1. Ca2CrO4 [Pna21]: r2SCAN+U (remark: the magnetic order is undecided) maximum local magnetic moment 1.55 μ_B, μ0M 0.00 T, min(E_non-FM) − EFM -2 meV per magnetic atom
2. Ge6LaMn6 [Cmmm]: r2SCAN maximum local magnetic moment 3.54 μ_B, μ0M 0.00 T, abs(P(EF)) 0.00 %, min(E_non-FM) − EFM -20 meV per magnetic atom
3. AgNb2Se4 [Pnma]: r2SCAN maximum local magnetic moment 0.30 μ_B, μ0M 0.00 T, abs(P(EF)) 0.00 %, min(E_non-FM) − EFM -17 meV per magnetic atom
4. Ga9In2Ru5 [I4/mmm]: r2SCAN (remark: the magnetic order is undecided) maximum local magnetic moment 0.39 μ_B, μ0M 0.02 T, abs(P(EF)) 52 %, min(E_non-FM) − EFM 2 meV per magnetic atom
5. Fe3Rh3Si2 [Pmmm]: r2SCAN maximum local magnetic moment 3.22 μ_B, μ0M 1.20 T, abs(P(EF)) 9 %, min(E_non-FM) − EFM 7 meV per magnetic atom
6. Ga15OsSe40 [P1]: r2SCAN+rVV10 (remark: the magnetic order is undecided) maximum local magnetic moment 0.46 μ_B, μ0M 0.01 T, min(E_non-FM) − EFM 0.0 meV per magnetic atom
7. CuFeO5P [Pnma]: r2SCAN+U maximum local magnetic moment 3.95 μ_B, μ0M 0.00 T, min(E_non-FM) − EFM -55 meV per magnetic atom
8. Ba7U7O24 [P1]: r2SCAN+U (remark: the magnetic order is undecided) maximum local magnetic moment 1.63 μ_B, μ0M 0.04 T, min(E_non-FM) − EFM -4 meV per magnetic atom